First-principles data

crystal	system	functional	remark	lower limit of lg(r_TiN(100)/r_Si₃N₄) at 150 °C	lower limit of lg(r_TiN(100)/r_Si₃N₄) at 250 °C	lower limit of lg(r_TiN(100)/r_Si₃N₄) at 350 °C	log10 of the TiN(100)/Si₃N₄ uptake rate ratio, upper limit, at 150 °C	log10 of the TiN(100)/Si₃N₄ uptake rate ratio, upper limit, at 250 °C	log10 of the TiN(100)/Si₃N₄ uptake rate ratio, upper limit, at 350 °C
bare TiN(100) substrate compared with an amorphous Si₃N₄ substrate exposing 4.3 NH₂ and 4.3 NH sites per nm²	initial uptake of tricarbonyl(trimethylenemethane)ruthenium after the inhibitor bis(dimethylamino)dimethylsilane (100 Pa; a full layer wherever it stays), precursor at 10 Pa	transition-state theory on optB88-vdW//r2SCAN+rVV10 (no better than guessing on published processes)	r2SCAN+rVV10 missed its lab check on sticking probabilities; first steps on ideal surfaces, not a film's selectivity; one patch of a glass that a learned potential made; the limits are for a further step that takes 1 s or no time; the slab has a lower form; this approach missed its lab check on selectivity; uptake on TiN(100) may be too low	-12.8	-12.1	-0.8	5.0	5.5	9.0